Relaxed structures from a DFT study of these cases:
- interstitial Ar in RuSi (Pm-3m); Ar takes a site of Si and pushes that atom out
- a neutral Ru vacancy in RuSi (Pm-3m)
- Ar trapped at a vacancy of Ru in RuSi (Pm-3m)
- a neutral Si vacancy in RuSi (Pm-3m)
- Ar trapped at a vacancy of Si in RuSi (Pm-3m)
- Ar migration by the interstitial mechanism in RuSi (Pm-3m); at rest Ar takes a site of Si and pushes that atom out

They can include metastable forms, forms that only their symmetry keeps from distorting, and reference structures, such as a clean host or a free molecule. Many lattices were held, and may come from another functional. Learned potentials proposed many of the starting structures, and made any amorphous part.

A supercell (1 Ar, 54 Ru and 54 Si atoms), relaxed in r2SCAN:
109
Lattice="8.7551 0 8.7551 0 8.7551 8.7551 0 -8.7551 8.7551" pbc="T T T"
Si 1.24 1.461 2.95
Si 1.458 -1.51 4.407
Si 1.499 1.46 5.069
Ru 2.998 -0.051 5.881
Ru 0.064 -0.151 5.984
Ru 0.064 3.072 5.984
Si 1.46 -4.368 7.27
Si 1.474 -1.491 7.336
Si 4.402 -1.469 7.33
Si 4.403 1.461 7.314
Si 1.474 4.412 7.336
Si 1.422 1.461 7.478
Ru 5.841 0 8.72
Ru 2.92 -2.911 8.758
Ru 5.825 -2.928 8.753
Ru 2.922 0.002 8.776
Ru 2.922 2.919 8.776
Ru 2.92 5.832 8.757
Si 1.5 -7.295 9.598
Si 4.39 -4.372 10.215
Si 1.462 -4.308 10.196
Si 4.366 -1.462 10.225
Si 7.24 -1.522 10.158
Si 1.458 -1.434 10.234
Si 4.398 1.461 10.242
Si 7.31 1.461 10.178
Si 1.458 4.356 10.234
Si 4.366 4.383 10.225
Si 1.462 7.229 10.196
Si 1.454 1.46 10.257
Ru 8.693 -0.358 11.608
Ru 5.759 -0.101 11.583
Ru 5.759 3.023 11.582
Ru 2.99 -5.745 11.675
Ru 5.835 -2.97 11.676
Ru 2.922 -2.89 11.676
Ru 0.009 -2.769 11.682
Ru 2.894 0.012 11.68
Ru 2.894 2.909 11.68
Ru 0.009 5.69 11.682
Ru 2.921 5.811 11.676
Ru 2.99 8.666 11.676
Si 4.387 -7.295 13.142
Si 4.393 -4.372 13.139
Si 7.299 -4.405 13.124
Si 1.456 -1.43 13.132
Si 4.39 -1.446 13.122
Si 1.458 1.46 13.116
Si 4.381 1.46 13.113
Ar 7.367 1.462 13.098
Si 1.456 4.351 13.132
Si 4.39 4.367 13.121
Si 4.393 7.293 13.139
Si 1.458 -4.324 13.162
Si 7.271 -1.536 13.171
Si 7.271 4.458 13.171
Ru 2.998 -5.783 14.636
Ru 5.85 -5.845 14.583
Ru 5.832 -2.954 14.588
Ru 8.748 -2.975 14.602
Ru 2.92 -2.902 14.593
Ru 2.906 0.007 14.576
Ru 2.906 2.914 14.576
Ru 2.92 5.823 14.593
Ru 5.832 5.876 14.588
Ru 5.779 -0.079 14.674
Ru 5.779 3.001 14.673
Si 1.45 1.461 15.904
Si 7.284 -7.295 16.031
Si 7.28 -4.374 16.016
Si 1.46 -1.466 16.025
Si 4.396 -1.475 16.012
Si 4.403 1.461 16.028
Si 4.396 4.396 16.012
Si 7.28 7.295 16.016
Si 4.402 -4.365 16.085
Si 7.272 -1.477 16.086
Si 7.285 1.461 16.097
Si 7.272 4.398 16.086
Ru 5.842 -5.834 17.475
Ru 8.724 -5.793 17.455
Ru 5.825 -2.906 17.508
Ru 8.748 -2.905 17.511
Ru 2.969 -0.046 17.463
Ru 5.845 0.004 17.545
Ru 5.845 2.918 17.545
Ru 2.97 2.967 17.463
Ru 8.748 5.826 17.511
Ru 8.724 8.714 17.455
Ru 8.749 0.002 17.572
Ru 8.749 2.918 17.572
Si 7.24 -4.312 18.913
Si 4.39 -1.462 18.97
Si 7.295 -1.43 19.002
Si 4.396 1.461 18.971
Si 7.295 1.461 18.992
Si 7.295 4.351 19.002
Ru 8.694 -5.476 20.363
Ru 5.835 -2.864 20.431
Ru 5.838 0.022 20.44
Ru 8.745 0.046 20.45
Ru 5.838 2.899 20.439
Ru 8.745 2.875 20.45
Si 7.299 -1.429 21.88
Si 7.295 1.461 21.888
Ru 5.85 0.012 23.338
Ru 8.751 0.015 23.339
Ru 8.751 2.906 23.339
Ru 8.748 -2.859 23.357

A supercell (1 Ar, 53 Ru and 54 Si atoms), relaxed in r2SCAN:
108
Lattice="8.7551 0 8.7551 0 8.7551 8.7551 0 -8.7551 8.7551" pbc="T T T"
Ru 0 -2.923 2.925
Ru 2.926 -0.001 2.927
Ru 0 2.926 2.927
Ru 0.003 0.003 2.985
Si 1.454 -1.453 4.388
Si 1.455 1.455 4.387
Ru 0 -5.828 5.827
Ru 0 -2.915 5.839
Ru 2.917 -2.917 5.838
Ru 2.916 0 5.839
Ru 0 2.916 5.838
Ru 2.916 2.917 5.839
Ru 0.001 0 5.87
Si 1.453 -4.362 7.3
Si 1.457 -1.457 7.297
Si 4.363 -1.452 7.3
Si 1.457 1.457 7.297
Si 4.363 1.453 7.3
Si 1.453 4.363 7.3
Ru 0.001 -5.769 8.754
Ru 2.928 -5.827 8.755
Ru 0 -2.882 8.755
Ru 2.917 -2.917 8.755
Ru 5.83 -2.926 8.756
Ru 0.001 -0.001 8.755
Ru 2.881 0 8.755
Ru 5.767 0.003 8.754
Ar 8.745 -0.019 8.768
Ru 0 2.879 8.755
Ru 2.916 2.917 8.755
Ru 5.828 2.928 8.755
Ru 0.003 5.765 8.754
Ru 2.928 5.828 8.755
Si 1.452 -4.362 10.211
Si 4.378 -4.378 10.209
Si 1.457 -1.457 10.213
Si 4.362 -1.452 10.21
Si 1.457 1.457 10.213
Si 4.363 1.453 10.211
Si 1.453 4.362 10.211
Si 4.378 4.378 10.209
Si 1.545 -7.209 10.29
Si 7.202 -1.552 10.301
Si 7.21 1.551 10.293
Si 1.554 7.208 10.296
Ru 0.001 0.001 11.641
Ru 2.932 -5.824 11.687
Ru 0 -2.915 11.672
Ru 2.917 -2.917 11.672
Ru 5.821 -2.935 11.69
Ru 2.916 0 11.672
Ru 5.832 0 11.681
Ru 0 2.916 11.671
Ru 2.917 2.917 11.672
Ru 5.822 2.933 11.688
Ru 2.934 5.821 11.688
Si 4.378 -7.302 13.133
Si 1.453 -4.377 13.133
Si 4.377 -4.379 13.134
Si 7.303 -4.377 13.133
Si 1.454 -1.453 13.123
Si 4.378 -1.452 13.133
Si 7.302 -1.453 13.143
Si 1.455 1.455 13.123
Si 4.378 1.453 13.133
Si 7.302 1.454 13.142
Si 1.453 4.378 13.133
Si 4.377 4.376 13.134
Si 7.303 4.378 13.133
Si 4.378 7.303 13.133
Ru 0.003 0.003 14.528
Ru 5.823 -5.823 14.579
Ru 0 -2.924 14.584
Ru 2.933 -2.933 14.579
Ru 5.838 -2.917 14.594
Ru 2.927 0 14.583
Ru 5.84 0 14.594
Ru 2.931 2.93 14.58
Ru 5.838 2.916 14.594
Ru 5.822 5.822 14.578
Si 7.216 -7.209 15.974
Si 1.549 -1.542 15.97
Si 1.54 1.541 15.977
Si 7.208 7.209 15.966
Si 4.378 -4.377 16.056
Si 7.303 -4.361 16.055
Si 4.394 -1.452 16.055
Si 7.299 -1.456 16.053
Si 4.393 1.453 16.055
Si 7.299 1.457 16.052
Si 4.378 4.378 16.056
Si 7.303 4.362 16.055
Ru 5.839 -2.916 17.511
Ru 2.988 0.001 17.51
Ru 5.876 0 17.51
Ru 5.839 2.917 17.51
Si 7.303 -4.361 18.966
Si 4.395 -1.452 18.966
Si 7.3 -1.456 18.968
Si 4.394 1.453 18.966
Si 7.299 1.457 18.968
Si 7.304 4.362 18.965
Ru 5.838 -2.917 20.428
Ru 5.84 0 20.427
Ru 5.838 2.917 20.427
Si 7.303 -1.453 21.878
Si 7.302 1.454 21.878
Ru 5.831 0 23.339

A supercell (1 Ar, 54 Ru and 53 Si atoms), relaxed in r2SCAN:
108
Lattice="8.7551 0 8.7551 0 8.7551 8.7551 0 -8.7551 8.7551" pbc="T T T"
Si 1.46 -1.492 4.379
Ar 1.457 1.454 4.378
Ru 0.003 -2.953 5.836
Ru 3.007 -0.089 5.933
Si 1.46 -4.386 7.287
Si 1.46 -1.458 7.295
Si 4.387 -1.468 7.303
Si 1.46 1.459 7.33
Si 4.376 1.459 7.294
Si 1.46 4.376 7.295
Ru 0.003 -5.839 8.719
Ru 0.002 -2.918 8.755
Ru 2.921 -2.918 8.755
Ru 0.003 0.002 8.794
Ru 2.917 0.002 8.794
Ru 5.837 0.002 8.755
Ru 0.003 2.916 8.794
Ru 2.917 2.916 8.794
Ru 5.837 2.92 8.756
Ru 0.002 5.837 8.755
Si 1.46 -7.296 10.183
Si 1.46 -4.379 10.217
Si 4.386 -4.37 10.209
Si 1.46 -1.451 10.224
Si 4.373 -1.454 10.222
Si 7.288 -1.468 10.208
Si 1.46 1.459 10.224
Si 4.37 1.459 10.224
Si 7.298 1.46 10.216
Si 1.46 4.369 10.224
Si 4.373 4.372 10.222
Si 1.46 7.297 10.216
Ru 3.007 -5.749 11.579
Ru 8.668 -0.089 11.579
Ru 0.003 -2.885 11.675
Ru 2.917 -2.885 11.675
Ru 5.838 -2.919 11.673
Ru 0.01 0.009 11.685
Ru 2.91 0.009 11.685
Ru 5.804 0.002 11.676
Ru 0.01 2.909 11.685
Ru 2.91 2.908 11.685
Ru 5.804 2.916 11.676
Ru 0.003 5.802 11.675
Ru 2.917 5.802 11.676
Ru 5.837 5.837 11.673
Si 4.41 -7.296 13.133
Si 4.37 -4.386 13.133
Si 7.304 -4.386 13.133
Si 1.46 -4.348 13.134
Si 1.46 -1.451 13.133
Si 4.371 -1.452 13.133
Si 7.304 -1.453 13.133
Si 1.46 1.459 13.134
Si 4.369 1.459 13.134
Si 7.264 1.459 13.134
Si 1.46 4.368 13.134
Si 4.371 4.369 13.133
Si 7.305 4.37 13.133
Si 4.372 7.302 13.133
Ru 5.872 -5.839 14.591
Ru 0.003 -2.885 14.591
Ru 2.917 -2.885 14.591
Ru 5.837 -2.919 14.59
Ru 0.01 0.009 14.582
Ru 2.91 0.009 14.583
Ru 5.804 0.002 14.591
Ru 0.01 2.908 14.582
Ru 2.91 2.908 14.583
Ru 5.804 2.915 14.591
Ru 2.917 5.801 14.591
Ru 5.837 5.836 14.589
Ru 3.007 -5.749 14.688
Ru 8.668 -0.089 14.689
Ru 8.668 3.006 14.689
Si 7.305 -7.296 16.043
Si 7.302 -4.383 16.044
Si 1.46 -1.451 16.043
Si 4.373 -1.454 16.044
Si 1.46 1.459 16.044
Si 4.37 1.459 16.043
Si 4.373 4.372 16.044
Si 7.302 7.301 16.044
Si 4.386 -4.37 16.058
Si 7.288 -1.468 16.058
Si 7.298 1.459 16.051
Si 7.289 4.385 16.058
Ru 2.921 -2.918 17.511
Ru 5.839 -2.917 17.509
Ru 0.003 0.002 17.474
Ru 2.917 0.002 17.474
Ru 5.837 0.002 17.511
Ru 2.917 2.916 17.474
Ru 5.837 2.92 17.511
Ru 5.839 5.838 17.509
Si 7.289 -4.37 18.963
Si 4.387 -1.468 18.963
Si 7.302 -1.454 18.977
Si 4.377 1.459 18.972
Si 7.305 1.459 18.98
Si 7.302 4.372 18.977
Ru 8.668 -5.749 20.334
Ru 3.008 -0.088 20.335
Ru 5.872 0.002 20.431
Ru 5.872 2.916 20.431
Si 7.304 -1.452 21.888
Si 7.306 1.459 21.889
Ru 5.872 0.002 23.346
